Formula  Symmetry  Method  Result
monoclinic TcK2I4Cl2  C2/m, no. 12  r2SCAN+rVV10 shifted to the HSE06 gap  n(0) 2.22; electronic part of the relative permittivity (εel) 4.94; real part of the complex refractive index at 589 nm 2.66; Δn (long-wavelength limit) 0.268; optical anisotropy Δn (589 nm) 0.707; threshold energy for direct absorption of 1 per micrometer 2.18 eV
tetragonal Sn2Rh2La  I4/mmm, no. 139  DFT (r2SCAN)  unscreened free-carrier plasma energy ħω_p 3.69 eV; minimum principal-axis bare plasma energy ħω_p,min 3.09 eV; ħω of the lowest plasmon 12.63 eV; total solar absorptance of an opaque surface 47 %; T_lum (film thickness 10 nm) 29 %; bandwidth of hyperbolic dispersion 0.00 eV